Computed values

## MoCo4Pt (space group F-43m)
r2SCAN meta-GGA results
remark: doubtful
volume: 12.3 Å³ per atom